Hf-O bond breaking by F⁻(aq) in HfO2 modeled as a Hf(OH)F2-OHf(OH)3 cluster (with 3 extra explicit water molecules and 1 M etchant, route where the new group first attaches to the metal) was studied in B3LYP-D4/C-PCM (remark: this method missed its lab check; the metal has fewer neighbors than in many solids, so may react far more easily than its film; the metal may hold too few waters; ωB97M-V's barriers on metals are below measured ones; forms with a further bridge, which can be much lower, were left out), where its free energy rise between the two structures that determine the ωB97M-V barrier (25 °C) equals 67.1 kJ/mol.

Within B3LYP-D4/C-PCM, the aqueous-phase Si-Si bond-breaking reaction of HF with SiF3-Si(SiH3)2GeH3 (a model compound for SiGe) (1 M etchant, 3 more waters treated explicitly, associative channel) (remark: this method missed its lab check; B3LYP-D4 and ωB97M-V disagree, so the saddle may be misplaced) is found to have a free energy rise between the two structures that determine the ωB97M-V barrier (25 °C) of 123.8 kJ/mol.

Within B3LYP-D4/C-PCM, the aqueous cleavage of the Ge-Ge bond of Ge(GeH3)(OH)2-GeH3 (a cluster model of germanium) by OH⁻ (no further explicit waters, etchant at 1 mol/L, associative path) (remark: this method missed its lab check; with so few waters the barrier may be far off; ωB97M-V's barriers for Ge and SiGe are far above those from measured etch rates) is found to have a free energy rise between the two structures that determine the ωB97M-V barrier (25 °C) of 61.4 kJ/mol.

Within B3LYP-D4/C-PCM, the scission of the Si-N bond of Si(NHSiH3)2(NH2)-NHSiH3 (a Si3N4 model cluster) by H2PO4⁻ in aqueous solution (1 M etchant, 3 more waters treated explicitly, associative channel) (remark: this method missed its lab check; ωB97M-V's Si-N barriers are far below those from measured etch rates) is found to have a free energy rise between the two structures that determine the ωB97M-V barrier (25 °C) of 41.5 kJ/mol.

the oxidation of GeH3-H at the Ge-H bond by aqueous H2O2 in the presence of HCl (+3 explicit H2O, [preassociated etchant] = 1 M, one-step oxidation) was studied in B3LYP-D4/C-PCM (remark: this method missed its lab check; B3LYP-D4 and ωB97M-V disagree, so the saddle may be misplaced; ωB97M-V's barriers for Ge and SiGe are far above those from measured etch rates), where its free energy rise between the two structures that determine the ωB97M-V barrier (25 °C) equals 100.4 kJ/mol.

Al-N bond breaking by F⁻(aq) in AlN modeled as an Al(NH2)2(NH3)-NHAl(NH2)2(NH3) cluster (with 3 extra explicit water molecules and 1 M etchant, route where the new group first attaches to the metal) was studied in B3LYP-D4/C-PCM (remark: this method missed its lab check; the metal has fewer neighbors than in many solids, so may react far more easily than its film; the metal may hold too few waters; ωB97M-V's barriers on metals are below measured ones; forms with a further bridge, which can be much lower, were left out), where its free energy rise between the two structures that determine the ωB97M-V barrier (25 °C) equals 55.5 kJ/mol.

Within B3LYP-D4/C-PCM, the hydrolysis of the Si–H bond of the silicon cluster model Si(SiH3)3-H in water (microsolvated with 1 extra H2O, in neat H2O, adduct-free direct route) (remark: this method missed its lab check) is found to have a free energy rise between the two structures that determine the ωB97M-V barrier (25 °C) of 186.1 kJ/mol.

Within B3LYP-D4/C-PCM, the aqueous cleavage of the Si-O bond of Si(CF3)(OH)2-OSiH3 (a cluster model of a low-k film or a silane's monolayer) by acid hydrolysis with H3O⁺ (3 further explicit waters, etchant at 1 mol/L, associative path) (remark: this method missed its lab check; probably too high, as the hydronium must stay beside the bond) is found to have a free energy rise between the two structures that determine the ωB97M-V barrier (25 °C) of 90.9 kJ/mol.

the aqueous cleavage of the Nb-N bond of NbO(OH)2-NHNbO(OH)2 (a cluster model of the oxidised surface of a nitride of Nb) by OH⁻ (3 further explicit waters, etchant at 1 mol/L, hydrolysis) was studied in B3LYP-D4/C-PCM (remark: this method missed its lab check; the metal has fewer neighbors than in many solids, so may react far more easily than its film; the metal may hold too few waters; ωB97M-V's barriers on metals are below measured ones; forms with a further bridge, which can be much lower, were left out), where its free energy rise between the two structures that determine the ωB97M-V barrier (25 °C) equals 32.8 kJ/mol.

the aqueous cleavage of the Si-N bond of SiF3-NHBH2 (a cluster model of SiBN) by HF with H3O⁺ (3 further explicit waters, etchant at 1 mol/L, its parts already together, associative path) was studied in B3LYP-D4/C-PCM (remark: this method missed its lab check; ωB97M-V's Si-N barriers are far below those from measured etch rates), where its free energy rise between the two structures that determine the ωB97M-V barrier (25 °C) equals 59.5 kJ/mol.

Within B3LYP-D4/C-PCM, the aqueous oxidation of the Si-H bond of SiH(GeH3)(OH)-H (a cluster model of SiGe) by peracetic acid (3 further explicit waters, etchant at 1 mol/L, multistep oxidation) (remark: this method missed its lab check) is found to have a free energy rise between the two structures that determine the ωB97M-V barrier (25 °C) of 84.9 kJ/mol.

Within B3LYP-D4/C-PCM, the aqueous cleavage of the Si-C bond of Si(OH)F2-CH2SiH3 (a cluster model of SiC or SiCO) by NH2O⁻ (3 further explicit waters, etchant at 1 mol/L, associative path) (remark: this method missed its lab check) is found to have a free energy rise between the two structures that determine the ωB97M-V barrier (25 °C) of 132.7 kJ/mol.

Within B3LYP-D4/C-PCM, HF2⁻-mediated Si–Si scission of SiF3-Si(SiH3)(GeH3)2 (a cluster representing SiGe) in aqueous medium (1 M etchant, 3 more waters treated explicitly, associative channel) (remark: this method missed its lab check; a lower path may exist) is found to have a free energy rise between the two structures that determine the ωB97M-V barrier (25 °C) of 55.8 kJ/mol.

Within B3LYP-D4/C-PCM, Si-Si bond cleavage in SiH(OSiH3)2-SiH3 (a cluster model of the native oxide on silicon) by OH⁻ in aqueous solution (1 M etchant, 3 more waters treated explicitly, associative channel) (remark: this method missed its lab check) is found to have a free energy rise between the two structures that determine the ωB97M-V barrier (25 °C) of 44.4 kJ/mol.

the aqueous cleavage of the Si-F bond of Si(SiH3)3-F (a cluster model of silicon after a halogen's etch) by water (no further explicit waters, etchant at 1 mol/L, direct path with no adduct) was studied in B3LYP-D4/C-PCM (remark: this method missed its lab check), where its free energy rise between the two structures that determine the ωB97M-V barrier (25 °C) equals 131.4 kJ/mol.

the cleavage of the Si–N bond by aqueous H2PO4⁻ in the Si(CH3)3-NHSiH3 cluster model of SiCN (3 more waters included explicitly, 1 mol dm⁻³ etchant, proceeds directly with no adduct) was studied in B3LYP-D4/C-PCM (remark: this method missed its lab check; ωB97M-V's Si-N barriers are far below those from measured etch rates), where its free energy rise between the two structures that determine the ωB97M-V barrier (25 °C) equals 83.9 kJ/mol.

Within B3LYP-D4/C-PCM, the Ti–O bond-breaking reaction between OH⁻ and Ti(OH)3-OSi(OH)3 (titanium silicate in the cluster approximation) under aqueous conditions (extra explicit H2O: 3, etchant: 1 mol/L, reaction type: hydrolysis) (remark: this method missed its lab check; the vibrations don't confirm a saddle; the metal has fewer neighbors than in many solids, so may react far more easily than its film; the metal may hold too few waters; ωB97M-V's barriers on metals are below measured ones; forms with a further bridge, which can be much lower, were left out) is found to have a free energy rise between the two structures that determine the ωB97M-V barrier (25 °C) of 38.6 kJ/mol.

aqueous HF2⁻ cleavage of the Sn-O bond in Sn(OH)3-OGa(OH)2(H2O), a cluster model of an oxide of In, Ga, Zn or Sn (e.g. IGZO, ITO) (with 3 extra explicit water molecules and 1 M etchant, route where the new group first attaches to the metal) was studied in B3LYP-D4/C-PCM (remark: this method missed its lab check; the metal has fewer neighbors than in many solids, so may react far more easily than its film; the metal may hold too few waters; ωB97M-V's barriers on metals are below measured ones; forms with a further bridge, which can be much lower, were left out), where its free energy rise between the two structures that determine the ωB97M-V barrier (25 °C) equals 35.5 kJ/mol.

the aqueous Si-N bond-breaking etch reaction between two HF molecules and the Si(NHSiH3)(NH2)2-NHSiH3 cluster model of SiN_x (associative route in 1 M pre-associated etchant with 3 extra explicit solvent waters) was studied in B3LYP-D4/C-PCM (remark: this method missed its lab check; probably overstates the barrier, as another protonated group would leave first; ωB97M-V's Si-N barriers are far below those from measured etch rates), where its free energy rise between the two structures that determine the ωB97M-V barrier (25 °C) equals 43.2 kJ/mol.

water attack that cleaves the Zr–N bond of the oxidized zirconium nitride surface model ZrF3-NHZr(OH)3 in an aqueous medium (hydrolysis in pure water, 3 additional explicit water molecules) was studied in B3LYP-D4/C-PCM (remark: this method missed its lab check; the metal has fewer neighbors than in many solids, so may react far more easily than its film; the metal may hold too few waters; ωB97M-V's barriers on metals are below measured ones; forms with a further bridge, which can be much lower, were left out), where its free energy rise between the two structures that determine the ωB97M-V barrier (25 °C) equals 53.3 kJ/mol.

Within B3LYP-D4/C-PCM, the SiH(OH)-Si bond along an edge of a ten-atom silicon cage with H caps, as on Si(100), under aqueous H2O2/HCl oxidation (1 mol dm⁻³ preassociated etchant, 3 further water molecules treated explicitly, oxidation in more than one elementary step) (remark: this method missed its lab check) is found to have a free energy rise between the two structures that determine the ωB97M-V barrier (25 °C) of 104.2 kJ/mol.

the cleavage of the Mo–O bond by aqueous OH⁻ in the MoO2(OH)-OMoO2OH cluster model of MoO3 (with 1 more explicit water and 1 M etchant, by hydrolysis) was studied in B3LYP-D4/C-PCM (remark: this method missed its lab check; the metal has fewer neighbors than in many solids, so may react far more easily than its film; the metal may hold too few waters; with so few waters the barrier may be far off; ωB97M-V's barriers on metals are below measured ones; forms with a further bridge, which can be much lower, were left out), where its free energy rise between the two structures that determine the ωB97M-V barrier (25 °C) equals 32.0 kJ/mol.

Si-N bond breaking by F⁻(aq) in SiCN modeled as a SiF3-N(CH3)2 cluster (1 M etchant, 3 more waters treated explicitly, associative channel) was studied in B3LYP-D4/C-PCM (remark: this method missed its lab check; rough, as its top isn't a saddle; ωB97M-V's Si-N barriers are far below those from measured etch rates), where its free energy rise between the two structures that determine the ωB97M-V barrier (25 °C) equals 38.8 kJ/mol.

Within B3LYP-D4/C-PCM, the Ge-H bond cleavage of cluster GeH(SiH3)2-H (SiGe model) by HF(aq) with H3O⁺(aq) (3 extra explicit H2O, [preassociated etchant] = 1 M, direct route, no adduct) (remark: this method missed its lab check; ωB97M-V's barriers for Ge and SiGe are far above those from measured etch rates) is found to have a free energy rise between the two structures that determine the ωB97M-V barrier (25 °C) of 134.2 kJ/mol.

the aqueous oxidation of the Si-Si bond of SiH2(NH2)-SiH3 (a cluster model of silicon-rich nitride) by peracetic acid (3 additional explicit water molecules, 1 M etchant, stepwise oxidation) was studied in B3LYP-D4/C-PCM (remark: this method missed its lab check; probably overstates the barrier, as another protonated group would leave first), where its free energy rise between the two structures that determine the ωB97M-V barrier (25 °C) equals 23.1 kJ/mol.

the aqueous cleavage of the Si-Ge bond of SiH3-GeH3 (a cluster model of SiGe) by water (helped by NH3) (3 further explicit waters, etchant at 1 mol/L, direct path with no adduct) was studied in B3LYP-D4/C-PCM (remark: this method missed its lab check; ωB97M-V's barriers for Ge and SiGe are far above those from measured etch rates), where its free energy rise between the two structures that determine the ωB97M-V barrier (25 °C) equals 83.8 kJ/mol.

the aqueous oxidation of the Cd-Se bond of Cd(OH)(H2O)2-SeH (a cluster model of CdSe) by H2O2 (3 further explicit waters, etchant at 1 mol/L, multistep oxidation) was studied in B3LYP-D4/C-PCM (remark: this method missed its lab check; the metal has fewer neighbors than in many solids, so may react far more easily than its film; the metal may hold too few waters; ωB97M-V's barriers on metals are below measured ones), where its free energy rise between the two structures that determine the ωB97M-V barrier (25 °C) equals 87.0 kJ/mol.

Within B3LYP-D4/C-PCM, the breaking of the silicon-silicon bond in SiH2(SiH3)-SiH3 (a molecular model of silicon) by the OH⁻ ion in water (1 M etchant, 4 more waters treated explicitly, associative channel) (remark: this method missed its lab check) is found to have a free energy rise between the two structures that determine the ωB97M-V barrier (25 °C) of 74.4 kJ/mol.

the aqueous cleavage of the Si-O bond of Si(OH)2-O in the ring Si(OH)2O(SiH2O)4 (a cluster model of SiO2) by OH⁻ with N(CH3)4⁺ (associative route in 1 M pre-associated etchant with 3 extra explicit solvent waters) was studied in B3LYP-D4/C-PCM (remark: this method missed its lab check), where its free energy rise between the two structures that determine the ωB97M-V barrier (25 °C) equals 77.5 kJ/mol.

the aqueous cleavage of the Si-C bond of Si(OH)2F-CH2SiH3 (a cluster model of SiC or SiCO) by OH⁻ with N(CH3)4⁺ (associative route in 1 M pre-associated etchant with 3 extra explicit solvent waters) was studied in B3LYP-D4/C-PCM (remark: this method missed its lab check), where its free energy rise between the two structures that determine the ωB97M-V barrier (25 °C) equals 144.2 kJ/mol.

Within B3LYP-D4/C-PCM, the aqueous cleavage of the Hf-O bond of Hf(OSiH3)2(OH)-OSiH3 (a cluster model of a silicate of Hf) by acid hydrolysis with H3O⁺ (extra explicit H2O: 3, etchant: 1 mol/L, reaction type: hydrolysis) (remark: this method missed its lab check; the metal has fewer neighbors than in many solids, so may react far more easily than its film; the metal may hold too few waters; ωB97M-V's barriers on metals are below measured ones; forms with a further bridge, which can be much lower, were left out) is found to have a free energy rise between the two structures that determine the ωB97M-V barrier (25 °C) of 70.5 kJ/mol.

HF2⁻ attack on cluster-modeled low-k organosilicate (Si(CH3)(OH)2-OSiH3) in water with Si-O bond rupture (1 M etchant, 6 more waters treated explicitly, associative channel) was studied in B3LYP-D4/C-PCM (remark: this method missed its lab check), where its free energy rise between the two structures that determine the ωB97M-V barrier (25 °C) equals 57.5 kJ/mol.